DFT results

compound	space group	system	functional	remark	result
fluorinated bixbyite In2O3(111), with 10.1 F per nm²	-	etch step *InF3 + HF(g) → *InF3-F + H (on 1 O) (HF splitting its H-F bond), at a site with one In that starts bonded to O at 2.09, O at 2.17, O at 2.29, F at 2.11, F at 2.16 and F at 2.24 Å, 1.78 nm² cell	rev-vdW-DF2//r2SCAN+rVV10	not checked against measurements; a barrierless path may exist; a higher saddle may lie on the way; a lower path may exist; a surface atom is also pulled from its site; the surface has many forms, and lower ones may exist	energy barrier from the adsorbed reactants to the transition state 1.20 eV; energy of the transition state with respect to the infinitely separated reactants 0.38 eV; reverse barrier height 0.52 eV
an extra Fe atom in amorphous Si3N4	-	mean over cells' lowest sites	DD-PBE0 on r2SCAN geometries	not checked against measurements; a learned potential made the glass; the guest binds to a flaw of the glass in some cells; charge or spin leaves the guest in some cells	(+3/+2) level relative to the valence band maximum 0.29 eV
fluorinated anatase-phase TiO2(001) with 4.7 nm⁻² terminal F, after adsorbing 1.6 nm⁻² of HF	-	removal of one surface atom as H2O(g), 1.28 nm² surface cell	r2SCAN+rVV10	not checked against measurements; a rebuilt layer, which a real surface needn't reach; an upper bound	ΔE_rem (minimum over sites found, any ligands supplied by the surface) 1.37 eV
Ti-for-Si substitution at the (111) twin boundary of MnP-structure NiSi	-	solute coverage 0.88 atoms/nm²	r2SCAN + Landauer transport	this method missed its lab check on pure metals' clean boundaries; may not be converged	impurity-induced excess boundary resistance (resistance × area) 0.1 fΩ m²; RA 1.66 fΩ m²; 1 − T̄ (T̄ = mean electron transmission probability) 50.4 %; area-normalised Landauer conductance, G/A 0.3039 ×10¹⁵ S/m²
RP-phase Ca4Hf3O10	-	(001) epilayer, in-plane strain 0%, space group P21/c, Ruddlesden-Popper prototype axes a ≤ b, monodomain, strain clamped, T = 0 K	PBEsol	not checked against measurements; the Ruddlesden-Popper cell can't hold tilts that may lower it	through-thickness large-signal dielectric constant κ for a ±1 MV/cm field swing 23.9; P(1 MV/cm) − P(0) along the film normal 2.03 μC/cm²; energy-storage density W at 1 MV/cm normal to the film 1.01 J/cm³
WS2 monolayer	-	one impact of a neutral 25 eV Ar atom, polar angle 0°, impact parameter 0.49 Å relative to the outermost S and 1.42 Å relative to W 1.6 Å below the top, 0 K, depth referenced to the highest host atom (negative above)	r2SCAN molecular dynamics	one trajectory, not a mean	projectile kinetic energy at 51.5 fs 0.98 eV; projectile kinetic energy at 70.4 fs 3.28 eV; projectile kinetic energy at 85.4 fs 4.54 eV; projectile kinetic energy at 99 fs 4.94 eV; projectile kinetic energy at 112.3 fs 5.02 eV
HfZrO4	Pc	C on O's site next to Si on Hf's site, polar orthorhombic phase, Hf and Zr in alternate (001) planes, charge +2, on the O site with 2 Hf at 2.12 to 2.24 Å and 2 Zr at 2.15 to 2.26 Å	r²SCAN	such values missed their lab check, which had only other elements	Zr 3d initial-state CLS (binding-energy scale, perfect-crystal reference) of one atom at a distance of 2.8 Å from the defect centre -0.05 eV; Hf 4f initial-state CLS (binding-energy scale, perfect-crystal reference) of one atom at a distance of 3.0 Å from the defect centre 0.26 eV; Zr 3d initial-state CLS (binding-energy scale, perfect-crystal reference) of one atom at a distance of 3.3 Å from the defect centre 0.12 eV; Zr 3d initial-state CLS (binding-energy scale, perfect-crystal reference) of one atom at a distance of 3.5 Å from the defect centre 0.28 eV; Zr 3d initial-state CLS (binding-energy scale, perfect-crystal reference) of one atom at a distance of 3.6 Å from the defect centre 0.58 eV; Hf 4f initial-state CLS (binding-energy scale, perfect-crystal reference) of one atom at a distance of 3.7 Å from the defect centre 0.47 eV
MgZnSe2 (magnesium zinc selenide)	P-4m2	substitutional indium impurity at the magnesium site (In(Mg)), alloy with ordered site occupancies	r2SCAN+rVV10	-	Bader charge of the In atom in charge state +1 1.17 e
isolated iridium adatom on the (111) surface of silver subjected to 3% tensile biaxial strain	-	-	r2SCAN+rVV10	functionals disagree on its spin	closest Ag separation at the energetically most favourable adsorption site 2.62 Å; adatom height at the lowest-energy site, relative to the outermost atom of the clean surface 1.84 Å; Bader partial charge at the energetically preferred site -0.26 e; unsigned Hirshfeld spin moment of the adatom in its ground-state adsorption site 1.66 μB; hcp-hollow energy minus fcc-hollow energy 0.005 eV
wurtzite AlN	P63mc	hafnium-zirconium pair (Hf(Al)–Zr(Al)), charge-state-specific ground-state geometry	DD-r2SCAN	not checked against measurements	relaxation volume in charge state -1 with the Fermi level at the valence band maximum 18.9 Å³; relaxation volume ΔV_rel of the -1 charge state, Fermi energy at the conduction band edge 11.9 Å³; slope of defect formation energy vs. (001) biaxial tensile strain, charge state -1, Fermi level at VBM -682 meV/%; rate of change of the formation energy with uniaxial-stress tensile strain along [100], q = -1, Fermi energy at the valence band edge, lowest value over orientations -272 meV/%; upper limit over orientations of the formation energy vs. tensile strain slope, uniaxial stress along [100], charge -1, Fermi energy at the valence band edge -228 meV/%
clean Ge(100)-p(2×2) with buckled dimers	-	band of the antisymmetric C-H stretch of CH3 bonded to N (the lower in wavenumber of 2 such; one mode per cell) at the reacting site after the step Hf(NEtMe)4 → Hf(NEtMe)3* + NEtMe*, cell area 1.3 nm²	rev-vdW-DF2	the product may have lower forms	harmonic wavenumber 2889 1/cm
one CO2 molecule on free-standing monolayer h-BN with a 13-atom hole of the three rings about one B, singly H-terminated at all 9 rim atoms	-	-	RPBE-D3(0) on r2SCAN+rVV10 geometries	r2SCAN+rVV10 missed its lab check on the few such cases measured; partly strain, at r2SCAN+rVV10's lattice constant	diffusion barrier through the sheet, starting from the physisorption site 0.014 eV
third saddle point along the reaction path for Sc–O bond rupture by H3PO4 in water-solvated ScCl2(H2O)-OSc(OH)2(H2O) (cluster model for Sc2O3)	-	3 further explicit waters, etchant at 1 mol/L, a path on which the metal first binds the new group; at this point: Sc-O breaks	B3LYP-D4/C-PCM	-	Sc–O(leaving group) distance 3.106 Å; imaginary-mode frequency νi (magnitude) 119 1/cm
step in which adsorbed Al(CH3)3 and adsorbed NiCl2 react to give adsorbed Al(CH3)3Cl and adsorbed NiCl on Al-terminated NiAl(100)	-	-	harmonic transition-state theory on r2SCAN+rVV10//rev-vdW-DF2	the same calculation in rev-vdW-DF2 missed its lab check on barriers; a bond is so stretched that an adsorbate may be little more than its pieces; only an estimate, as no saddle converged; further bonds break past the saddle	log10 of the site-normalized backward rate constant in s⁻¹ at unit coverages, 300 °C 12.3
the reaction HCOOH* → COOH* + H* on Ir(111) precovered with 1.9 (EtCp) per nm²	-	1.61 nm² cell	rev-vdW-DF2	this method missed its lab check on clean surfaces' barriers; it binds differently on the clean surface; the clean surface's cell may differ in width	coverage-induced shift of the transition-state energy from its clean-surface value, both relative to the gas phase 0.03 eV
amorphous In-Ga-Zn-O (In:Ga:Zn = 1:1:2)	-	mean spectrum of 8 random O atoms, defect-free quenched configuration #7, spectral broadening 1 eV, measured ZnO peak used as the energy calibration standard	r2SCAN with half a core hole	not checked against measurements; a learned potential made the glass	O K-edge XAS peak cross-section (1st of 2 peaks) 0.99 Mb; X-ray absorption cross-section σ at the 2nd of 2 O K-edge peaks 1.03 Mb
SiGe (F-43m) with Se on 6.25% of the Si sites (1.5×10²¹ cm⁻³)	-	ordered alloy, periodic array of neutral dopants, at the undoped r2SCAN lattice, site symmetry -43m, no spin-orbit coupling	r²SCAN	not checked against measurements; its carriers are neither clearly free nor bound; the conduction band edge is ill-defined	E(lowest split CBM level, doped) − E_CBM(undoped) -0.343 eV; spectral weight of the lowest CBM-derived level 57 %; energy of the second-lowest split conduction-band-edge level in the doped crystal relative to the undoped edge 0.188 eV; spectral weight of the second-lowest sublevel of the split CBM 38 %
4H-SiC	P63mc	chlorine-gallium pair (Cl(C)–Ga(Si)), 4H polytype, charge 0, on the Si site with 4 C at 1.89 to 1.90 Å and the C site with 4 Si at 1.88 to 1.90 Å, atom: Cl with 3 Si at 2.21 to 2.58 Å and 1 Ga at 2.35 Å, part of the defect	HSE06 ΔSCF on r2SCAN geometries	such values missed their lab check, which had only other elements	Cl 2p binding energy minus that of chlorine substituting for carbon in charge state +3 -1.79 eV
clean TiN(100) surface	-	O atom (bonded to S, and to Ti of the surface; one of 2 alike) of intact adsorbed SO2, θ = 0.86 nm⁻²	r2SCAN ΔSCF on r2SCAN+rVV10 geometries	its lab check passed, but had no case like this	O 1s core-level binding energy relative to EF (calibrated against one experimental peak) 530.93 eV
the aqueous cleavage of the Si-Si bond of SiF2-Si on an edge of a ten-atom cage cut from silicon and capped with H, as on a (100) face (a cluster model of silicon) by HF with H3O⁺	-	3 further explicit waters, etchant at 1 mol/L, its parts already together, associative path	PBE0-D3(BJ)/SMD//B3LYP-D4	this method missed its lab check; the change with temperature is unreliable; B3LYP-D4 and ωB97M-V disagree, so the saddle may be misplaced	log10 of the Eyring rate constant per bond (s⁻¹) at 80 °C and 1 M preassociated etchant -4.3
amorphous SiO2 with Si-CH3 at a density of 4.1 nm⁻²	-	one impact of a neutral 25 eV H atom, incident along the normal, on a line that passes 0.98 Å from H 1.2 Å above the top and 1.54 Å from H 1.4 Å above the top, slab at 0 K, at the moment of the greatest force on the projectile	r2SCAN molecular dynamics	the slab is thin for this impact; one trajectory, not a mean; a learned potential made the glass	vertical distance of the projectile below the host's top atom (negative above it) 7.70 Å
rock-salt MgO with 2 Sc for Mg and 2 N for O in 16 formula units	-	lowest arrangement found, stress-free, space group Fmmm, pseudocubic axes a ≤ b ≤ c	PBEsol	the same calculation in r2SCAN+rVV10 missed its lab check	soft-mode frequency (E ∥ a) 371 1/cm; soft-mode frequency ωs in the b direction 332 1/cm; soft-mode wavenumber along c 332 1/cm; relative contribution of the soft mode to the lattice dielectric constant along a 0.74; Δε_soft/ε_ion along b 0.12; relative weight of the soft mode in the phonon part of the permittivity (E ∥ c) 0.12
iPrOH adsorbed on fluorinated monoclinic ZrO2(-111), with 18.0 F per nm²	-	molecular adsorbate, areal density 0.75 nm⁻²	ωB97M-V//r2SCAN+rVV10	not checked against measurements; the surface is metastable, as it has a lower form; a bond of the surface opens	adsorption energy, negative when adsorption is favourable -1.50 eV
S-for-N substitution at a threefold N bonded to three Ga, close to the interface between SiO2 and the polar faces of GaN	-	interface 2 (SiO2 on N-polar GaN(000-1)), 1.1 Å into the GaN	HISS	one site in one model; shallow levels aren't counted; the defect moves or rebonds away from this site	lowest-energy charge state with the Fermi level at the GaN valence band edge 2 e; lowest-energy charge state with the Fermi level at the GaN CBM 0.00 e
GaAlSb2 (gallium aluminum antimonide)	P-4m2	substitutional hafnium impurity at the aluminum site (Hf(Al)), alloy with ordered site occupancies	DD-RSH-CAM	-	distance between Hf and its nearest neighbor Sb in the +1 charge state 2.78 Å; Hf off-site displacement, q = +1 0.04 Å; distance between Hf and its nearest neighbor Sb in the 0 charge state 2.78 Å; Hf off-site displacement, q = 0 0.04 Å
amorphous In-Ga-Zn-O (In:Ga:Zn = 2:1:2)	-	Ga atom (neighbours O at 1.83, 1.87 and 1.88 Å; H at 1.58 Å; nearest metal In at 3.04 Å; 1.58 Å from the defect) at an O vacancy holding one H (charge -1; as H on metal; the missing O was bonded to 1 Ga and 3 Zn; nearest metals Zn at 1.7 Å, Ga at 2.1 Å, Zn at 2.5 Å, Zn at 2.8 Å and In at 2.8 Å)	LAK ΔSCF on r2SCAN geometries	not checked against measurements; a learned potential made the glass; it may ionize in a larger cell; metals trap two of the electrons, and in HSE06 such forms are almost never as stable as charge +1; without the cell's charged background, about 0.2 eV higher per unit of positive charge	EB(Ga 2p) − ⟨EB(Ga 2p, defect-free film)⟩ -0.29 eV
interstitial O in the SiO2/Si(110) interface region	-	1.2 Å on the Si side of interface 2, coordinated by 2 Si at charge 0 and by 2 Si at charge -2	HSE06	one site in one model; shallow levels aren't counted	defect charge stable across the Si bandgap 0.00 e
a-InGaO (In:Ga = 2:1)	-	Ga atom (bonded to 5 O; 3.54 Å from the defect) at an O vacancy holding one H (charge -1; as H on metal; the missing O was bonded to 3 In and 1 Ga; nearest metals In at 1.9 Å, Ga at 2.1 Å, In at 2.1 Å, In at 2.6 Å and In at 3.3 Å)	LAK on r2SCAN geometries	such values missed their lab check; a learned potential made the glass; the structure isn't a minimum in HSE06; it may ionize in a larger cell; metals trap two of the electrons, and in HSE06 such forms are almost never as stable as charge +1	⁷¹Ga C_Q 15.7 MHz
oxygen interstitial (O_i) in amorphous In-Zn oxide with In:Zn = 5:1	-	-	HSE06	a learned potential made the glass; not checked against measurements; it may sooner change its charge at most sites; a lower hop is often missed	standard deviation over sites of the lowest single-hop barrier (charge -2, the spare oxide ion moves on) 0.33 eV; standard deviation over sites of the lowest single-hop barrier (charge 0, the O-O bond passes to another pair of O) 0.20 eV
lanthanum in place of an nickel atom in amorphous Ni60Nb40	-	mean of the per-site values	r²SCAN	a learned potential made the glass	QTAIM charge of La 0.78 e; Bader volume of La 19.0 Å³; μ(La) 0 μB; distance between La and the closest atom 2.51 Å
an extra Ni atom in borosilicate glass with four B to 15 Si	-	charge +2, Fermi level at mid-gap, mean over cells' lowest sites	r2SCAN+rVV10 on r2SCAN geometries	not checked against measurements; the glass is a bond-switching model	solution energy referenced to bulk Ni 4.25 eV; dissolution energy with respect to a free Ni atom -0.59 eV
cubic BAs	F-43m	substitutional calcium impurity at the boron site (Ca(B)), chemical potentials referenced to the elemental phases	HSE06	not converged with the cell's size; not checked against measurements	defect formation energy at the valence band maximum (q = +1) 4.62 eV